Computed values

Hf$_2$GeN$_4$ (space group I$\bar{4}$2d, #122) was studied in DFT (PBEsol), where its hole effective mass (harmonic mean over directions) equals 0.713 mₑ, its shear modulus (VRH average) equals 75.94 GPa, its Hill Young's modulus E$_H$ equals 197.2 GPa, its highest Γ-point phonon frequency of the simulation cell equals 777.1 cm-1, its ν$_H$ equals 0.298 and its polycrystalline longitudinal sound velocity equals 5.372 km s⁻¹. Fe$_2$Mn (space group Cmcm, #63) (-1.2% (100) biaxial strain) was studied in DFT (PBEsol) (remark: without LO-TO splitting), where its highest Γ-point phonon frequency equals 336 cm-1. Cd$_2$Ge$_2$P$_3$As (space group C2, #5) was studied in DFT (PBEsol), where its bulk modulus K equals 70 GPa. Within DFT (PBEsol), InBi (space group P42/mnm) (remark: without LO-TO splitting) is found to have a highest Γ-point phonon frequency of 152 cm-1.